## a-HfO₂ on monolayer WSe₂, Se atom (bonded to 3 W at 2.50 Å; 3.5 Å from the defect's centre; 1.4 Å into the monolayer WSe2 from the other interface) at a Se vacancy (charge -1; spin moment 1 μB; 1.6 Å into the monolayer WSe2 from the interface) in a stack
PBEsol ΔSCF on HSE06+D3(BJ) geometries results
remark: atoms' shifts narrowly missed their lab check; one small model of the interface
initial-state part of the Se 3d shift (relative to the mean line inside the monolayer WSe2 without the defect): -0.56 eV
final-state (screening) part of the Se 3d shift (relative to the mean line inside the monolayer WSe2 without the defect): 0.05 eV